With HSE12, we obtain for a freestanding sheet of CdI2-type CoBr<sub>2</sub> (4 layers thick) a highest spin moment of any atom of 2.686 μ_B.
Calculations on the (001) surface of AlNi<sub>4</sub> (space group #74) (d<sub>slab</sub> = 5.9 Å) with optPBE-vdW yield a calculated bandgap energy of 0.00 eV.
With BEEF-vdW, we obtain for Sc at the Mo position in β-MoB<sub>2</sub> (space group #166) (1 in every 8 substituted) an electronic DOS in a window of about ±0.4 eV centered on the Fermi energy of 0.263 states/eV per atom.
Calculations on Ba at the Cs position (site 2 of 2) in Cs<sub>3</sub>As<sub>2</sub>Cl<sub>9</sub> (space group #164) (1 in every 6 substituted) with HSE06 yield a calculated largest energy gap near the Fermi level of 1.875 eV, a calculated occupied-unoccupied gap of 1.875 eV, a total magnetic moment per cell of 1 μ_B and a highest spin moment of any atom of 0.412 μ_B.
With HSE06, we obtain for Se at the S position (site 2 of 6) in Cd<sub>5</sub>MgS<sub>6</sub> (space group #156) (1 in every 18 substituted) a substitutional energy of 0.09 eV.
With HSE06, we obtain for W at the Fe position (4-fold site) in Fe<sub>3</sub>O<sub>4</sub> (space group #227) (1 in every 12 substituted) an electronic DOS in a window of about ±0.4 eV centered on the Fermi energy of 0.087 states/eV per atom, a spin polarisation of the electronic states near the Fermi level of -99.98 %, a total magnetic moment per cell of 48 μ_B and a highest spin moment of any atom of 3.979 μ_B.
Calculations on Ag at the Hg position in ordered Mg<sub>0.75</sub>Hg<sub>0.25</sub>Se (space group #31) (1 in every 4 substituted) with rSCAN (remark: doubtful: it includes the strain energy of another functional's geometry) yield a substitutional energy of 1.31 eV.
Calculations on In<sub>8</sub>Te<sub>4</sub>Se<sub>3</sub>S (space group #156) with RS-DDH yield a calculated largest energy gap near the Fermi level of 0.747 eV and a calculated occupied-unoccupied gap of 0.747 eV.
Calculations on Ga<sub>2</sub>NiY (space group #63) with HISS yield a bulk modulus B<sub>0</sub> of 102 GPa.
With r2SCAN+rVV10, we obtain for the (010) surface of NiHfGe (space group #62) (d<sub>slab</sub> = 3.8 Å) an electron work function of 4.44 eV.
Calculations on Re at the Ta position in CsB<sub>2</sub>TaO<sub>6</sub> (space group #31) (1 in every 4 substituted) with PBEsol yield a substitutional energy of 5.85 eV.
With rVV10, we obtain for a neutral missing S atom (site 1 of 6) in Pt<sub>3</sub>Nb<sub>2</sub>S<sub>6</sub>Se<sub>4</sub> (space group #156) (45 atoms per supercell, pure elements as reference) a formation energy E<sub>f</sub> of 1.97 eV.